Computed values

Compound  Space group  System  Functional  Remark  Result
Si(100)-(2×1), with one H on each dimer atom  -  band of the symmetric N-C stretch of CH3 bonded to N (mixed with the rock of CH3 bonded to N; one mode per cell) at the reacting site after the step Si-H* + Mo(NtBu)2(NMe2)2 → Si-Mo(NtBu)2(NMe2)* + HNMe2, 1.2 nm² cell  r2SCAN+rVV10  the product may have lower forms  harm. freq. 981 cm-1; harmonic frequency of the deuterated isotopologue (D replacing H) 841 cm-1
amorphous In-Ga-Zn oxide (In:Ga:Zn = 1:1:2)  -  O atom (neighbours Zn at 1.98 Å (which has 4 O), Zn at 2.01 Å (2 O), In at 2.19 Å (6 O), In at 2.26 Å (5 O); 2.77 Å from the defect) at an O vacancy with one H 2.1 Å away (charge 0; as H on metal; the missing O was bonded to 1 In, 1 Ga and 2 Zn; the metals nearest to the vacant site are Zn at 1.6 Å, Zn at 1.9 Å, In at 2.2 Å, Ga at 3.0 Å and Ga at 3.5 Å)  DFT-r2SCAN  not checked against measurements; a learned potential made the glass; it may ionize in a larger cell; this form is never the stable one in HSE06  A_iso(¹⁷O) -26.9 MHz; ¹⁷O hyperfine coupling Axx (smallest-magnitude principal value) -19.8 MHz; ¹⁷O hyperfine principal value (intermediate in magnitude) -20.0 MHz; principal ¹⁷O hyperfine coupling constant of largest magnitude -40.9 MHz
bixbyite In2O3  Ia-3  Se on O's site, net spin 1 μB at charge +5 and 0 μB at charge +4  DD-r2SCAN  it has rearranged away from the named sites; one charge is never the lowest (negative U); an unsure charge correction  ΔQ (+5/+4) 3.77 amu^½ Å; largest single-atom relaxation between charge states +5 and +4 0.25 Å
the reaction RuO(chd)* → RuO* + chd* on Ru(0001)  -  chd: 1,3-cyclohexadiene  r2SCAN+rVV10//rev-vdW-DF2  the same calculation in rev-vdW-DF2 missed its lab check; an adsorbate's ring lies on the surface, and has nearly left its metal; the barrier may be too low, as DFT didn't follow the whole path  activation energy (Ea) relative to the adsorbed reactant state 0.92 eV
amorphous Ga-Zn-O with Ga:Zn = 2:1  -  Zn atom (bonded to 4 O; 3.43 Å from the defect) at interstitial H (charge -1; as a hydroxyl; nearest metals Ga at 2.4 Å, Zn at 2.5 Å, Ga at 2.7 Å, Zn at 2.8 Å and Ga at 2.9 Å)  DFT-r2SCAN  such values missed their lab check; a learned potential made the glass; metals trap two of the electrons; includes a lasting rearrangement of the glass  C_Q (e²qQ/h) of ⁶⁷Zn -18.1 MHz; electric-field-gradient (EFG) asymmetry η 0.14
wurtzite GaN  P63mc  Al on Ga's site next to Zn on Ga's site, charge -1, atom: Zn with 4 N at 2.02 to 2.03 Å, part of the defect  DFT-r2SCAN  -  QTAIM atomic charge of Zn in the ground state 1.10 e
RhAl  Pm-3m  randomly placed Ni atoms on Rh sites, 2.8 per 100 lattice sites, or 6% of the Rh sites  LDA on PBEsol geometries  -  Fermi-level DOS per atom 0.36 states/(eV atom)
orthorhombic SrBi2Ta2O9  Cmc21  Mg atom occupying a Bi lattice site (MgBi), growth conditions chosen to minimise the dopant's formation energy, chemical potentials of -4.87 eV (Mg) and -1.73 eV (Bi) referenced to the elements  r2SCAN with HSE06 band edges  not checked against measurements  formation energy at the VBM for charge state +1 1.16 eV; formation energy at the VBM for charge state -1 3.17 eV; formation energy ΔEf with the Fermi level at the center of the bandgap 1.29 eV
WS2 (monolayer)  -  one impact of a neutral 5 eV Cl atom, at normal incidence, lateral offsets 0.49 Å from S at the top and 1.42 Å from W 1.6 Å down from the top, surface at 0 K, at F_max on the projectile  r2SCAN+rVV10 on r2SCAN geometries  not checked against measurements; one trajectory, not a mean  potential energy change ΔE_pot from the resting slab and far-off projectile 2.24 eV
originally bare Cu2O(111) in which 7.3 O per nm² were replaced by 2 Cl apiece  -  reaction O(surface) + 2 HCl(g) → 2 Cl(surface) + H2O(g), surface unit cell of 1.24 nm²  HSE06//r2SCAN+rVV10  not checked against measurements; a rebuilt layer, which a real surface needn't reach  average reaction energy from zero to this coverage -2.02 eV; average reaction energy from 4.8 per nm² to this coverage -1.39 eV
polar orthorhombic (Pca21) Hf0.75Zr0.25O2 with Sc on 12.5% of the cation sites and compensating vacancies on 3.12% of the O sites  -  zero external stress, one Hf21Zr7Sc4O62 SQS supercell, one domain, index 1 for the long axis and 3 for the polar axis, pointing along P relative to fluorite  DFT (LDA)  not checked against measurements; the polar phase is strongly distorted; functionals disagree widely  piezoelectric strain constant d33 -0.1 pm/V; effective piezoelectric coefficient d33,f of a clamped film along c -0.36 pm/V
reaction MoI4(g) + N2H4(g) → MoN(s) + 1/2 H2(g) + 2 I2(g) + NH3(g)  -  -  rev-vdW-DF2  this method missed its lab check, putting depositions too far uphill  ZPE-uncorrected reaction energy (electronic energies only) -1.22 eV; reaction Gibbs energy at 200 °C with all gaseous species at partial pressures of 1 bar -2.10 eV; reaction Gibbs energy at 300 °C with all gaseous species at partial pressures of 1 bar -2.24 eV; reaction Gibbs energy at 400 °C with all gaseous species at partial pressures of 1 bar -2.38 eV